formula  symmetry  system  functional  remark  substitutional energy [eV]
Ca₂CrTaO₆  No. 12  nickel replacing chromium (Ni_Cr), 1 out of 4  GGA-PBEsol  not the ground state  3.22
Pb₅Sn₂Se₂Te₅  No. 8  aluminum replacing tin (Al_Sn) (next to 3 Se and 3 Te), 1 out of 6  SevenNet-0 (machine-learned potential)  -  -0.04